calcium ferrite-type CaAl2O4 [Pnma]; DFT-HSE06; theoretical min. direct gap 6.76 eV; crystallographic density D_x 4.00 g cm⁻³; energy relative to competing phases 45 meV per atom; vs experimental value: CaAl2O4 (krotite, P21/c): density 2.94 g/cm³
RbMgAs [No. 129]; DFT-HSE06; theoretical min. direct gap 1.85 eV; theoretical fundamental gap including spin–orbit effects 1.68 eV